| Crystal | Space group | Case | Theory | Remark | Result |
|---|---|---|---|---|---|
| bare anatase TiO2(101) | - | C atom (bonded to 2 H, C and Al, and to Ti of the surface) of intact adsorbed AlEt3, coverage 0.86 per nm² | PBEsol ΔSCF on r2SCAN+rVV10 geometries | not checked against measurements; at best metastable, as a reacted form is lower | core-level C 1s binding-energy shift (relative to C bonded to 2 H, C and Al in gaseous AlEt3) -0.63 eV |
| aqueous Si-H bond oxidation of Si(OH)3-H by H2O2 (with NH3) | - | 3 more explicit waters, c(etchant) = 1 mol/L, etchant preassembled, oxidation in multiple steps | ωB97M-V/SMD//B3LYP-D4 | this method missed its lab check; probably too high, as this functional overestimates saddles with a long O-O bond | gas-phase electronic part of the Gibbs energy barrier at 25 °C 23.9 kJ/mol; continuum solvation part of the Gibbs energy barrier at 25 °C -4.7 kJ/mol; zero-point part of the Gibbs energy barrier at 25 °C 10.4 kJ/mol; thermal enthalpy part of the Gibbs energy barrier at 25 °C -3.1 kJ/mol; entropic (-TΔS) part of the Gibbs energy barrier at 25 °C 59.4 kJ/mol |
| rhombohedral LaAlO3 | - | defect pair of Mg replacing Al and Sr replacing La (MgAl–SrLa), q = 0 | r²SCAN | such values missed their lab check | initial-state O 1s binding-energy shift from the perfect crystal (one atom 1.6 Å from the defect's centre) -0.30 eV; initial-state O 1s binding-energy shift from the perfect crystal (one atom 1.8 Å from the defect's centre) -0.34 eV; initial-state O 1s binding-energy shift from the perfect crystal (one atom 1.9 Å from the defect's centre) 3.20 eV; initial-state O 1s binding-energy shift from the perfect crystal (one atom 3.1 Å from the defect's centre, the 3rd highest in value of 3 sorts there) -0.28 eV; initial-state O 1s binding-energy shift from the perfect crystal (one atom 3.1 Å from the defect's centre, the 2nd highest in value of 3 sorts there) -0.15 eV; initial-state O 1s binding-energy shift from the perfect crystal (one atom 3.1 Å from the defect's centre, the highest in value of 3 sorts there) -0.09 eV |
| amorphous GaZnO_x (Ga/Zn = 5/1) | - | O atom (neighbours Ga at 1.89 Å (which has 5 O), Ga at 1.91 Å (3 O), Ga at 2.03 Å (5 O), Zn at 2.38 Å (5 O); 2.5 Å from the defect) at an O vacancy with two H 2.3 and 2.4 Å away (charge +1; as H2; the missing O was bonded to 3 Ga; the metals nearest to the vacant site are Ga at 1.7 Å, Ga at 2.6 Å, Ga at 2.8 Å, Ga at 2.9 Å and Ga at 3.4 Å) | r²SCAN | not checked against measurements; a learned potential made the glass; this form is never the stable one in HSE06 | isotropic ¹⁷O hyperfine coupling -66.1 MHz; principal ¹⁷O hyperfine value (smallest in size) -55.7 MHz; principal ¹⁷O hyperfine value (middle in size) -56.3 MHz; principal ¹⁷O hyperfine value (largest in size) -86.3 MHz |
| P42/nmc tetragonal Hf0.5Zr0.5O2, Na on 6.25% of cation sites, compensating O vacancies on 4.69% of O sites | - | cell and ions relaxed to zero stress, single Hf15Zr15Na2O61 SQS cell | GGA-PBEsol | not checked against measurements; the tetragonal cell is distorted, and is tetragonal only on average | shortest edge of the pseudocubic cell 5.088 Å; middle edge of the pseudocubic cell 5.094 Å; longest edge of the pseudocubic cell 5.108 Å |
| α-quartz SiO2 | P3221 | Hf on Si's site next to a vacancy of O, charge +2, atom: O with 1 Si at 1.61 Å and 1 Hf at 1.94 Å, 1.9 Å from the defect | r2SCAN ΔSCF | such values missed their lab check | final-state (screening) part of the O 1s shift (relative to the perfect crystal) -0.64 eV |
| monoclinic ZrO2 | - | defect pair of Si replacing Zr and interstitial H (Si(Zr)–H(i)), charge 0, spin 1/2, about C1 symmetry, nucleus: O with 1 H at 1.00 Å and 3 Zr at 2.17 to 2.26 Å, 2.92 Å from the atom with the most spin | HSE | this charge is never the stable one | net p spin on the atom (in its PAW sphere) 0.068 electrons |
| CuAu-ordered GaAlAs2 | - | Ce replacing Al (CeAl), ordered phase of the alloy | DD-RSH-CAM | this charge state isn't settled | distance from the Ce atom to its nearest neighbour, As (charge +1) 2.81 Å; displacement of the Ce atom from the lattice site (charge +1) 0.79 Å; distance from the Ce atom to its nearest neighbour, As (charge 0) 2.80 Å; displacement of the Ce atom from the lattice site (charge 0) 0.08 Å |
| diffusion of the pair of substitutional Nb and a vacancy on Al sites in bulk L12 Al3Sc | - | - | GGA-PBEsol | not checked against measurements | migration barrier 1.31 eV |
| Pb on Se's site in free-standing monolayer 2H-MoSe2 | - | - | HSE | such values missed their lab check | transition level above valence band (+1/0) 0.28 eV; transition level below conduction band (+1/0) 1.69 eV; transition level relative to the vacuum level (+1/0) -5.44 eV; transition level above valence band (0/-1) 1.43 eV; transition level below conduction band (0/-1) 0.55 eV; transition level relative to the vacuum level (0/-1) -4.29 eV |
| zinc blende AlAs | F-43m | interstitial B (B(i)), best-case growth conditions for incorporation, μ_B = -0.05 eV with the elemental standard state as zero | r2SCAN with HSE06 band edges | a lower state may be missing; not checked against measurements | formation energy with Fermi level at valence band top (charge -2) 8.53 eV; formation energy with Fermi level at valence band top (charge -3) 10.96 eV |
| unfunctionalized (10-10) face of ZnO in the wurtzite structure | - | C atom (in C5HF6O2; bonded to H and 2 C) of reacted hexafluoroacetylacetone (enol) (split into C5HF6O2 (on Zn) and H (on O)), surface coverage 0.75 nm⁻² | r2SCAN+rVV10 | other products may be lower | bond length C-H 1.08 Å; shortest bond length C-C 1.39 Å; longest bond length C-C 1.40 Å; height above the adsorbate-free surface's top heavy atom 2.9 Å |
| amorphous indium zinc oxide (In:Zn = 1:2 in atomic ratio) with interstitial hydrogen | - | sample #7, 156 atoms | HSE06 (relaxed in HSE06) + transition-state theory with r2SCAN prefactors | a learned potential made the glass; the activation energy is too high, to judge by measurements; corrected for the glass's own relaxation | log10 of the defect's diffusivity in cm²/s (charge +1, at 100 °C) -15.5; log10 of the defect's diffusivity in cm²/s (charge +1, at 200 °C) -12.5; log10 of the defect's diffusivity in cm²/s (charge +1, at 300 °C) -10.6; log10 of the defect's diffusivity in cm²/s (charge +1, at 400 °C) -9.2 |
| Fe(C11H16N)2 (solid) | - | molecular lattice, space group P21212, primitive-cell Z = 2 | rev-vdW-DF2 | this method missed its lab check on differences between like compounds | change in zero-point energy on sublimation -1.9 kJ/mol |
| hydroxylated monoclinic HfO2(-111) with terminal and bridging OH densities of 2.3 and 2.3 nm⁻² respectively | - | band of the torsion of OH bonded to Hf (mixed with the motion of the slab's own bonds; one mode per cell) at the reacting site before the step O-H* + SiCl4 → O-SiCl3* + HCl, cell area 1.3 nm² | rev-vdW-DF2 | not checked against measurements; less sure, as it couples to atoms that were held | infrared intensity (per cell, field normal to the surface) 17 km/mol |
| diffusion of the pair of substitutional Sn and a vacancy on Si sites along the (114)[1-10] symmetric tilt grain boundary in C11b MoSi2 | - | - | r²SCAN | not checked against measurements; may be too low, as the bulk's cell is small | migration barrier in the easiest direction minus the bulk's, plus the segregation energy -1.58 eV |
| amorphous In-Ga-Zn oxide (In:Ga:Zn = 1:3:6) | - | O vacancy with one H 2.3 Å away (charge 0; as H on metal; the missing O was bonded to 1 Ga and 2 Zn; the metals nearest to the vacant site are Ga at 1.7 Å, Zn at 1.8 Å, Zn at 2.2 Å, Zn at 2.6 Å and Ga at 3.2 Å) | LAK on r2SCAN geometries | not checked against measurements; a learned potential made the glass; this form is never the stable one in HSE06 | standard deviation of the whole ESR pattern from In, Ga and H hyperfine splittings 96.3 mT; standard deviation of the whole ESR pattern from In, Ga and H hyperfine splittings (without the nucleus that adds most) 10.2 mT; participation ratio of the spin (as a share of a cell of about 150 atoms) 0.042 |
| β-Si3N4(0001) with surface group densities of 6.0 nm⁻² for NH2 and 6.0 nm⁻² for NH | - | etch step (*N)2(*NH)Si(CH3) + HF(g) + H2O(g) → (*N)2SiF(CH3)···*NH2 + H2O(g) (HF adding across the Si-N back bond (to *NH), with H2O as the proton's relay), 1.50 nm² surface cell | rev-vdW-DF2//r2SCAN+rVV10 | r2SCAN+rVV10 missed its lab check on barriers; a better way to the gas may need less; a proton is already shared or passed in the adsorbed state | overall barrier (largest rise from any state to a later one, desorption included) 1.95 eV |
| gaseous ZrH2Cl2 | - | - | ωB97X-D3(BJ) | - | dipole moment 0.38 D |
| rutile-structured TiO2 with 2 indium substituted for titanium and 2 interstitially incorporated hydrogen per 8 formula units | - | most stable configuration found, fully relaxed, Pm symmetry, ideal rutile axes, a ≤ b | GGA-PBEsol | not checked against measurements; the cell is polar, so this may be a frozen ferroelectric's response; undoped rutile TiO2 comes out much too soft; includes local shifts around the defects | ionic polarization from formal charges 5.3 μC/cm² |
| monoclinic Ga2O3 | - | defect pair of N replacing O and a Ga vacancy defect (NO–VGa), with the Ga site 4-coordinated by O (⟨d⟩ = 1.84 Å) and the O site 3-coordinated by Ga (⟨d⟩ = 1.87 Å), net spin moment 0 μ_B at q = +2, 1 μ_B at q = +1 | HISS | one charge is never the lowest (negative U); the same atoms are lower as another defect; it has rearranged away from the named sites; the host also self-traps holes; such barriers missed their lab check, and real ones can be far lower | classical capture barrier from the configuration-coordinate curves (hole capture at charge +1) 0.31 eV; Marcus capture barrier (hole capture at charge +1) 0.28 eV |
| (10-10) face of AlN whose topmost Al atoms each carry one NH2 and whose topmost N atoms each carry one H | - | band of the N-H stretch of NH bonded to three Al (one mode per cell) at the reacting site after the step N-H* + N-Hf(NH2)3* → (N)2Hf(NH2)2* + NH3 (earlier: HfCl4 binds at N-H and loses Cl as HCl, then NH3 replaces the grafted group's Cl with NH2, releasing HCl (three times)), cell area 0.9 nm² | r2SCAN+rVV10 | the product may have lower forms | mean length of the stretching bonds 1.026 Å; Cartesian force constant between the bond's two atoms (along the bond) 37.4 eV/Å² |
| zinc-blende GaAs | F-43m | Nb on Ga's site, net spin 1 μB at charge +1 and 2 μB at charge 0 | DD-r2SCAN | such values missed their lab check | relaxation energy (charge +1, from the geometry of charge 0) 0.10 eV; Huang Rhys factor (charge +1, from the geometry of charge 0) 4.7; effective phonon energy (charge +1, along the +1/0 configuration coordinate) 20 meV; relaxation energy (charge 0, from the geometry of charge +1) 0.10 eV; Huang Rhys factor (charge 0, from the geometry of charge +1) 4.6; effective phonon energy (charge 0, along the +1/0 configuration coordinate) 21 meV |
| 5-atom Re cluster on θ-TaN(0001) with a full layer of NH in the sites of the next N | - | - | GGA-PBEsol | an idealized termination; the same calculation in r2SCAN+rVV10 missed its lab check; reactions weren't searched for, so a lower one may exist | energy of a form that breaks surface bonds, relative to the lowest intact form -4.44 eV |
| amorphous form of HfF4 | - | reaction Hf* + 4 F* + 4 Zn(C2H5)2(g) → Hf vacancy + Hf(C2H5)4(g) + 4 ZnF(C2H5)(g) at a top Hf atom (originally bonded to 6 F), 1.39 nm² surface cell | HSE06-D3(BJ)//r2SCAN+rVV10 | r2SCAN+rVV10 missed its lab check on which materials etch; one site of one small amorphous model | overall reaction energy per atom removed 7.54 eV |
| aqueous-phase peracetic acid oxidation of the Si-Ge bond in a Si(GeH3)(OH)F-GeH3 cluster representing SiGe | - | with 3 extra water molecules treated explicitly, 1 mol L⁻¹ etchant, oxidation via a multistep mechanism | ωB97M-V/SMD//B3LYP-D4 | this method missed its lab check | electronic energy of the reactant complex relative to the separated reactants -42.0 kJ/mol; electronic energy of the first transition state relative to the separated reactants (Si-O forms and H transfer) -12.4 kJ/mol; electronic energy of the intermediate relative to the separated reactants (adduct) -26.0 kJ/mol; electronic energy of the second transition state relative to the separated reactants (Ge-O forms, Si-Ge breaks and O-O breaks) 1.8 kJ/mol; electronic energy of the product complex relative to the separated reactants -530.1 kJ/mol |
| HfZrO4 | Pc | defect pair of N replacing O and W replacing Hf (NO–WHf), polar orthorhombic phase, Hf and Zr in alternate (001) planes, charge -1, spin 1, on the O site with 2 Hf and 2 Zr at a mean 2.19 Å, about C1 symmetry, nucleus: Zr with 7 O at 2.04 to 2.25 Å, 3.44 Å from the atom with the most spin | PBEsol on HSE06 geometries | hardly checked against measurements for such a metal; the isotropic part is numerically unsure by about 3 MHz; the isotropic part lacks core polarization | isotropic ⁹¹Zr hyperfine coupling a -6.99 MHz |
| Zn-Sn co-doped h-BN-like GaN (25% Zn, 25% Sn of cation sites), constrained to be planar | - | cell and ions relaxed to zero stress, single Ga24Zn12Sn12N48 SQS cell | r2SCAN+rVV10 | - | effective coordination number of Ga 3.5; mean bond length of Ga 1.953 Å; effective coordination number of Zn 3.3; mean bond length of Zn 2.006 Å; effective coordination number of Sn 4.3; mean bond length of Sn 2.091 Å |
| polar o-Hf0.5Zr0.5O2 with 3.12% of the cations replaced by Zn and 1.56% of the O sites left vacant as compensation | - | biaxially strained (-2%) (001) film, single Zr16Hf15ZnO63 SQS, coherent polarization reversal by exchange of the polar and nonpolar spacer layers | LDA | the same calculation in r2SCAN+rVV10 missed its lab check; real films switch at far lower fields | intrinsic coercive field from the path's steepest slope (forward) 11.2 MV/cm; intrinsic coercive field from the path's steepest slope (backward) 9.7 MV/cm |
| H-terminated Ge(100)-(2×1) with one H per dimer atom | - | reaction Ge-H* + Ta(NMe2)5 → Ge-NMe2* + TaH(NMe2)4 (ligand's swap with surface hydrogen), 1.28 nm² surface cell | r2SCAN+rVV10 | the saddle covers only part of the step | zero-point correction to the activation barrier (from the adsorbed state) 0.01 eV; zero-point correction to the transition-state energy (relative to the separated reactants) 0.02 eV |
| zircon-type HfSiO4 | - | defect pair of Al replacing Si and antisite Si on the Hf sublattice (AlSi–SiHf), lowest-energy structure taken separately for each charge | r²SCAN | not checked against measurements | relaxation volume (charge -1, Fermi level at the valence band top) -3.1 Å³; relaxation volume (charge -1, Fermi level at the conduction band bottom) -7.0 Å³; slope of the formation energy with tensile biaxial strain in the (001) plane (charge -1, Fermi level at the valence band top) 298 meV/%; slope of the formation energy with tensile strain under uniaxial stress along [100] (charge -1, Fermi level at the valence band top, minimum over orientations) 106 meV/%; slope of the formation energy with tensile strain under uniaxial stress along [100] (charge -1, Fermi level at the valence band top, maximum over orientations) 177 meV/% |
| ZrS2 | P-3m1 | cleavage on the (0001) plane, 1T polytype, cut between atomic planes 2.97 Å apart, with S outermost on both sides | r2SCAN+rVV10 | - | traction (at a rigid opening of 0.15 Å) 0.80 GPa; traction (at a rigid opening of 0.3 Å) 1.25 GPa; traction (at a rigid opening of 0.45 Å) 1.43 GPa; traction (at a rigid opening of 0.6 Å) 1.51 GPa; traction (at a rigid opening of 0.64 Å) 1.53 GPa; traction (at a rigid opening of 0.8 Å) 1.46 GPa |